Computed values

[r²SCAN] Hf6MoIn5 in Cmmm, orthorhombic: orbital-resolved DOS at E_F for Hf 5d (eV⁻¹ per Hf atom) = 0.84, orbital-resolved DOS at E_F for Mo 4d (eV⁻¹ per Mo atom) = 0.71, orbital-resolved DOS at E_F for In 5s (eV⁻¹ per In atom) = 0.012, orbital-resolved DOS at E_F for In 5p (eV⁻¹ per In atom) = 0.21